Simulation summary

K2V2Br5Cl (No. 38) | HSE (remark: not the ground state) | calculated bandgap 3.22 eV
RbLi2Bi (No. 166) | GGA-PBEsol (remark: doubtful) | orientation-averaged phonon thermal conductivity at 300 K 0.956 W/m-K | 300 K lattice thermal conductivity (LTC) transverse to the c axis 1.249 W/m-K | c-axis phonon thermal conductivity κ_ph at T = 300 K 0.370 W/m-K | lattice thermal conductivity (κ_xx + κ_yy + κ_zz)/3 at 300 K with one isotope per element 0.983 W/m-K
C49 ZrSi2, at 12 GPa | HSE | electronic DOS in a window of about ±0.2 eV centered on the Fermi energy 0.168 states/eV per atom
B19 TiAu (Pmma), +1% biaxial strain in the (001) plane | GGA-PBEsol (remark: without LO-TO splitting) | ω_max(Γ) 228 cm⁻¹